When BaNiIn₄ (Pmma, orthorhombic) is calculated with r2SCAN, the partial DOS of Ba 5d states at EF per eV and Ba atom is 0.30, the partial DOS of Ni 3d states at EF per eV and Ni atom is 0.42, the partial DOS of In 5s states at EF per eV and In atom is 0.085 and the partial DOS of In 5p states at EF per eV and In atom is 0.23.